Q: What does a mean-field microkinetic model on RPBE//rev-vdW-DF2 (worse than guessing on published processes) give for thermal ALD of ZrSi₂ on Si-terminated ZrSi₂(021) (axes c < a < b) from ZrCl₄, then Si₃H₈ (doses: 10 Pa for 2 s then 100 Pa for 10 s, with 5 s purges) (remark: this model missed its lab check; some by-products' volatility is assumed; no growth of ZrSi2; that may be false, as this functional puts deposition too far uphill)?
A: The net Si growth per cycle (100 °C) is 0.00 atoms/nm², the net Zr growth per cycle (100 °C) is 0.00 atoms/nm², the net Si growth per cycle (200 °C) is 0.00 atoms/nm², the net Zr growth per cycle (200 °C) is 0.00 atoms/nm², the net Si growth per cycle (300 °C) is 0.00 atoms/nm² and the net Zr growth per cycle (300 °C) is 0.00 atoms/nm².

Q: What does a mean-field microkinetic model on rev-vdW-DF2 (worse than guessing on published processes) give for thermal ALD, film: Ti₅Si₃, starting surface: Ti₅Si₃(0001), mixed Si/Ti termination, pulse sequence: TiCl₄, SiH₂I₂ (doses: 10 Pa for 2 s then 100 Pa for 10 s, with 5 s purges) (remark: this model missed its lab check; some by-products' volatility is assumed; by-products leave only because the model's crowding weakens their binding; self-limited growth, off the film's composition)?
A: The net Si growth per cycle (400 °C) is 5.6 atoms/nm² and the net Ti growth per cycle (400 °C) is 2.8 atoms/nm².

Task: estimate the result of a mean-field microkinetic model on RPBE//rev-vdW-DF2 (worse than guessing on published processes) for thermal IrSi ALD on Si-terminated IrSi(011) (cell with b < a < c) with Ir(Me-AMD)(CO)₂ as precursor and SiH₂I₂ as the subsequent co-reactant (doses: 10 Pa for 2 s then 100 Pa for 10 s, with 5 s purges, Me-amd: N,N'-dimethylacetamidinate) (remark: this model missed its lab check; growth from the precursor alone may be false; the precursor already loosens a ligand as it lands; the model has no sink for the precursor's carbon, so any that stays limits growth; some by-products' volatility is assumed; no growth of IrSi; that may be false, as this functional puts deposition too far uphill; not yet steady).
Answer: net Si growth per cycle (200 °C) 0.061 atoms/nm²

Task: estimate the result of a mean-field microkinetic model on rev-vdW-DF2 (worse than guessing on published processes) for TiSi₂ grown by thermal ALD on Si/Ti-terminated C54 TiSi₂(131) (axes a < b < c) with a Ti(N(CH₃)₂)4 → SiH₃N(CH₃)₂ cycle (doses: 10 Pa for 2 s then 100 Pa for 10 s, with 5 s purges) (remark: this model missed its lab check; the model has no sink for the precursor's carbon, so any that stays limits growth; saturation is unsure, as dense layers rebuild the surface; no growth of TiSi2, with solid C favoured; that may be false, as this functional puts deposition too far uphill).
Answer: net Si growth per cycle (100 °C) 0.00 atoms/nm², net Ti growth per cycle (100 °C) 0.00 atoms/nm², net Si growth per cycle (200 °C) 0.00 atoms/nm², net Ti growth per cycle (200 °C) 0.00 atoms/nm², net Si growth per cycle (300 °C) 0.00 atoms/nm² and net Ti growth per cycle (300 °C) 0.00 atoms/nm²

Q: What does a mean-field microkinetic model on r²SCAN+rVV10//rev-vdW-DF2 (worse than guessing on published processes) give for thermal ALD of RhSi on silicon-terminated RhSi(011) (MnP structure type, b < a < c) with [RhCl(PF₃)₂]2 as the precursor followed by Si₂H₆ as the co-reactant (doses: 10 Pa for 2 s then 100 Pa for 10 s, with 5 s purges) (remark: this model missed its lab check; growth from the precursor alone may be false; some by-products' volatility is assumed; saturation is unsure, as dense layers rebuild the surface; self-limited growth, with solid SiP favoured; not yet steady)?
A: The net Si growth per cycle (300 °C) is 1.0 atoms/nm².

Q: What does a mean-field microkinetic model on rev-vdW-DF2 (worse than guessing on published processes) give for thermal ALD, film: NiSi, starting surface: NiSi(111), mixed Ni/Si termination, pulse sequence: Ni(CO)₄, SiH₂I₂ (doses: 10 Pa for 2 s then 100 Pa for 10 s, with 5 s purges) (remark: this model missed its lab check; growth from the precursor alone may be false; the model has no sink for the precursor's carbon, so any that stays limits growth; some by-products' volatility is assumed; no growth of NiSi, with solid C favoured; that may be false, as this functional puts deposition too far uphill)?
A: The net Si growth per cycle (100 °C) is 0.00 atoms/nm².